Simulation summary

We ran DFT-r2SCAN on Zn₄Cd₂Mg₂AsTe₇ (P1) (closely spaced dopants) (remark: doubtful) and found that its pairwise interaction energy ΔE_int (positive = repulsive) is -0.015 eV. We ran DFT-r2SCAN on Zr₂Hf₂N₃(001) surface (C2/m) (10.8 Å thick) and found that its average distance from each atom to its closest neighbor is 2.184 Å, its z_max − z_min of the slab's atomic positions is 9.109 Å and its minimum interatomic distance is 2.067 Å. When Cu₄PdSr₂Sb₃ (C222) is calculated with DFT-HSE06, the density of states within about 0.4 eV of the Fermi energy is 0.225 states/eV per atom. We ran DFT (LDA) on Zn₃LiRu₂Zr₆ (I4mm) (remark: doubtful: it includes the strain energy of another functional's geometry) and found that its enthalpy of formation is -0.31 eV per atom. We ran DFT-HSE06 on the V_Al× defect (site 1 of 4) in Al₈CaSr₃ (Cm) (36-atom supercell) and found that its density of states within about 0.4 eV of the Fermi energy is 0.426 states/eV per atom. When the Zn_Al defect in AlTiN₂ (I4̄2d) (substitution level 1/8) is calculated with DFT-HSE06 (remark: doubtful: the cells may differ in a second way, such as a distortion that only some of them made, so their differences needn't come from the stated change), the density of states within about 0.4 eV of the Fermi energy is 0.238 states/eV per atom. We ran DFT-r2SCAN on NiRu₂Lu₃ (P4/mmm) and found that its cell length a is 3.325 Å, its c-axis length is 9.756 Å, its ρ_calc is 12.09 g/cm³, its average distance from each atom to its closest neighbor is 2.840 Å and its average distance d_avg from Lu to the 8 nearest atoms is 2.859 Å. We ran DFT-HSE06 on the V_Si× defect (site 3 of 3) in Sn₃Ge₂Si₃ (P3m1) (32-atom supercell, referenced to the pure elements) (remark: doubtful: it includes the strain energy of another functional's geometry) and found that its ΔEf is 0.05 eV. When the V_W× defect in a sheet of WNbS₂Te₂ (36-atom supercell) is calculated with SOGGA, the density of states within about 0.4 eV of the Fermi energy is 0.457 states/eV per atom. We ran rSCAN on MnRb₂F₅ (P4/mmm) (remark: not the ground state; doubtful: it includes the strain energy of another functional's geometry) and found that its enthalpy of formation is -2.99 eV per atom. We ran DFT-PBEsol on Al₃NbTi₂ (Cmmm) and found that its V/N is 15.9 Å³/atom. We ran DFT-HSE06 on the (100) surface of LaAuN (P4/nmm) (9.1 Å film) (remark: doubtful: it includes the strain energy of another functional's geometry) and found that its surface energy is 1.24 J/m2. When VFeRh14 (P4/mmm) is calculated with DFT-r2SCAN, the density of states within about 0.4 eV of the Fermi energy is 1.107 states/eV per atom, the spin polarization around the Fermi energy is 1.71 % and the highest spin moment of any atom is 3.403 Bohr magnetons. When Sn₂Sc₂Mg (P4/mbm) is calculated with SCAN+rVV10, the optical reflectance for 589 nm light is 51.66 %, the real refractive index (589 nm) is 2.833, the Im(ñ) at 589 nm is 2.958, the real refractive index (193 nm) is 0.951 and the Im(ñ) at 193 nm is 2.436. We ran DFT-r2SCAN on GaIn₃AsSb₃(112̄0) surface (R3m) (11.2 Å thick) and found that its average distance from each atom to its closest neighbor is 2.687 Å, its z_max − z_min of the slab's atomic positions is 9.800 Å and its minimum interatomic distance is 2.611 Å. We ran HSE06+D3(BJ) on a sheet of Zr2SSeTe2 (Pm) (1 layer) and found that its calculated lowest direct band-gap energy E_dir is 0.420 eV. We ran DFT-r2SCAN on Bi₂RhCa (P4/nmm) and found that its cell length a is 4.556 Å, its c-axis length is 9.896 Å, its ρ_calc is 9.068 g/cm³, its average distance from each atom to its closest neighbor is 2.990 Å and its minimum interatomic distance is 2.725 Å. When the V_Si× defect in GaPt₂Si (P2₁/m) (32-atom supercell) is calculated with rev-vdW-DF2, the density of states within about 0.4 eV of the Fermi energy is 0.312 states/eV per atom. When AlCu₈ (I4/mmm) is calculated with PET-OMat-S (machine-learned potential), the enthalpy of formation is -0.08 eV per atom. We ran DFT-PBEsol on V₂NbB₆ (R3̄m) and found that its density of states within about 0.4 eV of the Fermi energy is 0.439 states/eV per atom and its mixing enthalpy with respect to P6/mmm VB₂ and P6/mmm NbB₂ is 31.06 meV per atom. We ran DFT-PBEsol on Mg₅STe₄(100) surface (I4̄m2) (6.7 Å thick) (remark: doubtful: the cells may differ in a second way, such as a distortion that only some of them made, so their differences needn't come from the stated change) and found that its ionization energy is 5.53 eV. We ran optB86b-vdW on Ge7Si5 (Pm) and found that its calculated largest energy gap near the Fermi level is 0.437 eV and its calculated ε(lowest unoccupied) − ε(highest occupied) is 0.437 eV. We ran N12-SX on Ag₃K₂RbC₆ (C2/m) and found that its calculated VBM–CBM gap is 3.31 eV. We ran DFT-r2SCAN on Bi₂In₂Au₃AgSn₂ (P3m1) and found that its ρ_calc is 9.278 g/cm³, its average distance from each atom to its closest neighbor is 2.769 Å, its cell length a is 4.556 Å, its c-axis length is 15.77 Å, its average distance d_avg from Au to the 5 nearest atoms is 2.765 Å and its average distance d_avg from Ag to the 5 nearest atoms is 2.807 Å.